{"compound": "monoclinic Cu₂Te₂Se₅", "space_group": "C2/m", "method": "r²SCAN+rVV10", "volume [Å³/atom]": 25.3}
{"compound": "monoclinic GaPoBr", "space_group": "P2₁/c", "system": "substitutional tin impurity at the gallium site (SnGa)", "method": "r²SCAN+rVV10 with HSE06 band edges", "transition level above valence band (+1/0) [eV]": 1.18, "transition level below conduction band (+1/0) [eV]": 1.01, "transition level above valence band (0/-1) [eV]": 1.48, "transition level below conduction band (0/-1) [eV]": 0.72}
{"compound": "orthorhombic SnTi₃O₈ (001)", "space_group": "Immm", "system": "terminated by 2 O over Ti₃SnO₄, from the bulk band edges", "method": "DFT-r2SCAN", "electron affinity [eV]": 5.09}
{"compound": "orthorhombic PbC₂O₄·2H₂O (100)", "space_group": "Pnma", "system": "terminated by 2 O over PbH₂", "method": "r²SCAN+rVV10", "outer atoms move out from slab middle (O) [Å]": -0.43}
{"compound": "Al2Se3", "space_group": "Cc", "system": "N on Se's site, site 4a at 0.16 0.08 0.38, in the growth that favours it most", "method": "r²SCAN+rVV10 with HSE06 band edges", "remark": "further charges may be stable", "formation energy with Fermi level at valence band top (charge 0) [eV]": 1.91, "formation energy with Fermi level at valence band top (charge -1) [eV]": 2.54}
{"compound": "tetragonal NiMnLaGe₂ (001)", "space_group": "I-4m2", "system": "terminated by a half layer of La over Ge", "method": "DFT-r2SCAN", "outer atoms move out from slab middle (La) [Å]": -0.39}
{"compound": "TiPt8", "space_group": "I4/mmm", "system": "(301) surface, ending in TiPt8 over TiPt8", "method": "DFT-r2SCAN", "outer atoms move out from slab middle (Ti) [Å]": -0.14}
{"compound": "Sr2CoScPO3", "space_group": "P4/nmm", "system": "(001) surface, ending in O over Sr", "method": "DFT-r2SCAN", "tensile surface stress averaged over directions [N/m]": 1.6}
{"compound": "triclinic MgMoO₄·H₂O", "space_group": "P-1", "system": "missing hydrogen atom (VH), Wyckoff 2i, at 0.42 0.91 0.81 in direct coordinates", "method": "r²SCAN with HSE06 band edges", "transition level above valence band (+2/+1) [eV]": 0.66, "transition level below conduction band (+2/+1) [eV]": 5.04, "transition level above valence band (+1/0) [eV]": 1.75, "transition level below conduction band (+1/0) [eV]": 3.94, "transition level above valence band (0/-1) [eV]": 2.28, "transition level below conduction band (0/-1) [eV]": 3.41}
{"compound": "BaGe2P2", "space_group": "P42mc", "system": "Ge vacancy, site 4e at 0.17 0.5 0.62", "method": "r²SCAN with HSE06 band edges", "zero phonon line (electron capture at charge +1) [eV]": 0.90, "relaxation energy (electron capture at charge +1) [eV]": 0.31, "emission peak if radiative (electron capture at charge +1) [eV]": 0.60, "emission width at 300 K (electron capture at charge +1) [eV]": 0.30}
{"compound": "fluorite-type Al₂Cu (100)", "system": "terminated by a half layer of Cu over 2 Al", "method": "DFT-r2SCAN", "outer atoms move out from slab middle (Cu) [Å]": -0.21}
{"compound": "rhombohedral Cr₃LiCl₈", "space_group": "R-3m", "method": "r²SCAN+U+rVV10", "exfoliation energy [meV/Å²]": 13.1, "exfoliation energy [meV/atom]": 48, "layer states at Fermi level [per eV per atom]": 0.77, "layer work function [eV]": 5.58}
{"compound": "η-Al₂NiTi₃N", "system": "neutral missing aluminum atom (VAl), Al-rich chemical potentials", "method": "DFT-r2SCAN", "formation energy [eV]": 3.24}
{"compound": "orthorhombic AlSiP₃", "space_group": "Pnma", "system": "substitutional oxygen impurity at the phosphorus site (OP), Wyckoff position 4c at (0.11, 0.25, 0.09)", "method": "r²SCAN with HSE06 band edges", "transition level above valence band (+1/0) [eV]": 0.86, "transition level below conduction band (+1/0) [eV]": 0.01}
{"compound": "tetragonal ZnCdGe₂P₄", "space_group": "I-4", "system": "substitutional carbon impurity at the phosphorus site (CP)", "method": "DD-RSH-CAM", "remark": "further charges may be stable", "transition level above valence band (+1/-1) [eV]": 0.05, "transition level below conduction band (+1/-1) [eV]": 1.86}
{"compound": "Sr3MgRh3", "space_group": "Cmcm", "system": "(100) surface, ending in Sr3MgRh3 over Sr3MgRh3", "method": "DFT-r2SCAN", "surface energy [J/m2]": 1.01}
{"compound": "AlCr2Se4", "space_group": "Fd-3m", "system": "(111) surface, ending in half a plane of Cr over Al", "method": "DFT-r2SCAN", "tensile surface stress averaged over directions [N/m]": 0.1}
{"compound": "monoclinic Ca₂Ge₃O₈ (100)", "space_group": "C2/m", "system": "terminated by Ca over 4 O", "method": "DFT-r2SCAN", "tensile surface stress averaged over directions [N/m]": -0.8}
{"compound": "Gd6WO12", "space_group": "R-3", "system": "neutral O vacancy, site 18f at 0.04 0.18 0.89, O-rich", "method": "DFT-r2SCAN", "unrelaxed formation energy [eV]": 6.53, "change of net moment [μB]": 0.0}
{"compound": "paramontroseite VO₂", "method": "DFT-r2SCAN", "nearest neighbours (V–O) [Å]": 1.84}
{"compound": "Zr2InN", "space_group": "P63/mmc", "system": "(10-10) surface, ending in 2 N over Zr2In and, on the other side, ending in Zr2In over Zr2In", "method": "DFT-r2SCAN", "mean surface energy [J/m²]": 1.77, "mean tensile surface stress averaged over directions [N/m]": 0.2}
{"compound": "rhombohedral Ba₃As₂O₈", "space_group": "R-3m", "system": "substitutional nitrogen impurity at the oxygen site (NO), 18h site at (0.16, 0.84, 0.57), under the most favorable growth conditions for the defect", "method": "r²SCAN with HSE06 band edges", "formation energy with Fermi level in mid gap [eV]": 2.74}
{"compound": "orthorhombic MoCuTeO₆", "space_group": "P2₁2₁2", "method": "r²SCAN+rVV10", "exfoliation energy [meV/Å²]": 31.8, "exfoliation energy [meV/atom]": 47, "layer ionisation energy [eV]": 7.02}
{"compound": "downeyite (SeO₂)", "system": "(201)-oriented surface, terminated by O over Se, from the bulk band edges", "method": "DFT-HSE06", "ionization potential [eV]": 8.38}